First-principles data

* GeMgZn (F-43m, No. 216): r2SCAN+rVV10 energy of formation -0.08 eV per atom
* C4MoV4 (I4/m, No. 87): HSE06 energy of formation -0.58 eV per atom
* CsRbLi2I4 (Imm2): PET-OMat-S (machine-learned potential) energy of formation -1.48 eV per atom
* V2Tl (I4/mmm): r²SCAN energy of formation 0.24 eV per atom
* MgTa3C (Pm-3m): r2SCAN+SOC (remark: doubtful: it includes the strain energy of another functional's geometry) energy of formation -0.03 eV per atom
* Ti2N2S (I4/mmm): WC energy of formation -1.58 eV per atom
* Hf4N (Cmmm, No. 65): TPSS energy of formation -0.77 eV per atom
* Br3FrMn (P63/mmc, No. 194): PBEsol (remark: not the ground state) energy of formation -1.30 eV per atom
* IrSeSn (P21/c, No. 14): SevenNet-0+D3(BJ) (machine-learned potential) energy of formation -0.48 eV per atom
* CaZnO2 (Cmcm): r²SCAN energy of formation -2.39 eV per atom
* A15 GeTa3: HSE06 energy of formation -0.24 eV per atom
* Al4Ge3InLa2 (Amm2, No. 38): HSE06 energy of formation -0.40 eV per atom
* Ga4Pb (I4/m, No. 87): optB88-vdW energy of formation 0.05 eV per atom
* LaYAl2 (P4/mmm): rMS-RPBEl energy of formation -0.40 eV per atom
* CGe3 (P-3m1, No. 164): HSE06 energy of formation 0.62 eV per atom
* Ca2ScC3 (Immm): rSCAN energy of formation 0.08 eV per atom